{"compound": "Mg₅Sc₆Al", "space_group": "No. 65", "system": "neutral V_Sc defect (next to 1 Al, 7 Mg and 6 Sc), pure-element reservoirs, 36-atom supercell", "method": "PBEsol", "E_form [eV]": 1.45}
{"compound": "FeAl", "space_group": "No. 74", "system": "neutral V_Al defect, Fe-rich case, periodic cell with 36 atoms", "method": "SevenNet-l3i5 (machine-learned potential)", "E_form [eV]": 1.41}
{"compound": "In₆Se₃S₂", "space_group": "No. 12", "system": "neutral V_In defect (next to 3 S), supercell size: 33 atoms", "method": "r2SCAN", "mean outward relaxation of the nearest neighbours around the defect [Å]": 0.206, "maximum host-atom displacement [Å]": 0.336}
{"compound": "Cd₄HgS₂Se₃", "space_group": "No. 160", "system": "(112̄0) surface plane, t_film = 8.5 Å", "method": "r2SCAN", "ionization potential [eV]": 5.96}
{"compound": "Li₃AlGa₂O₆", "space_group": "No. 8", "system": "(010) surface plane, t_film = 13.8 Å", "method": "LDA", "calculated lowest direct band-gap energy E_dir [eV]": 1.575}
{"compound": "Hf₆In₂N", "space_group": "No. 164", "system": "(0001) surface plane, t_film = 10.2 Å", "method": "r2SCAN", "avg. NN distance rNN [Å]": 2.418, "film thickness measured between the outermost atomic centers [Å]": 7.994, "minimum nearest-neighbour distance [Å]": 2.202}
{"compound": "AlCl₃", "space_group": "No. 148", "system": "nanosheet, 1L", "method": "HSE06+D3", "remark": "doubtful", "hole effective mass (harmonic mean over directions) [m_e]": 1.934}
{"compound": "Ti₂W₄CN₅", "space_group": "No. 156", "system": "neutral V_W defect (site 3 of 4), supercell size: 48 atoms", "method": "HSE06", "mean density of states in a window of roughly ±0.4 eV centred on EF [states/eV per atom]": 0.329}
{"compound": "YPt5As", "space_group": "P4/mmm", "system": "P substituting for As, 1 in 4", "method": "HSE06", "mean density of states in a window of roughly ±0.4 eV centred on EF [states/eV per atom]": 0.183}
{"compound": "ZrMoTe₄", "space_group": "No. 8", "system": "nanosheet, 2-layer", "method": "r²SCAN+rVV10", "work function Φ [eV]": 5.37}
{"compound": "V₂W₆CN₇", "space_group": "No. 156", "method": "PBEsol", "bulk elastic modulus [GPa]": 391}
{"compound": "USeO₅", "space_group": "No. 11", "system": "nanosheet, 1L", "method": "HISS", "calculated lowest direct band-gap energy E_dir [eV]": 5.570, "hole effective mass (harmonic mean over directions) [m_e]": 2.658}
{"compound": "NiGe", "space_group": "No. 198", "method": "rSCAN", "calculated E_gap [eV]": 0.00}
{"compound": "Mn₅B₃", "space_group": "No. 69", "method": "PBEsol", "remark": "doubtful: it relaxed to a cell whose proportions differ from the given one's by over 8%", "mean density of states in a window of roughly ±0.4 eV centred on EF [states/eV per atom]": 0.857, "near-EF spin polarization [%]": 31.51, "maximum site-projected spin moment [μ_B]": 1.342}
{"compound": "BaPbSn₂O₆", "space_group": "No. 25", "system": "neutral Baᵢ defect, pure-element reservoirs, 40-atom supercell", "method": "HSE06", "remark": "doubtful: it includes the strain energy of another functional's geometry", "E_form [eV]": 5.80}
{"compound": "SrLaPd₂As₂", "space_group": "No. 44", "method": "SevenNet-0 (machine-learned potential)", "G_VRH [GPa]": 23.69, "modulus of elasticity (Hill average) [GPa]": 64.28, "maximum zone-centre phonon frequency ω_max of the modelled cell [cm^-1]": 175.8, "ΔE_mix vs. P63/mmc LaPdAs and P63/mmc SrPdAs [meV/atom]": -0.256, "Poisson's ratio (Voigt–Reuss–Hill average)": 0.357, "polycrystalline longitudinal sound velocity [km/s]": 3.900}